DFT results

| compound | space group | case | functional | V_Ag formation energy (RPA-corrected) [eV] |
|---|---|---|---|---|
| Ag2GeSeS2 | Cmc21 | neutral Ag vacancy | r²SCAN+rVV10 with the RPA's correction | 1.02 |
| monoclinic AgAlSeS | Cc, No. 9 | neutral V_Ag | r²SCAN+rVV10 with the RPA's correction | 1.32 |
| Ag2SiTeS2 | Imm2 | neutral Ag vacancy | r²SCAN+rVV10 with the RPA's correction | 0.84 |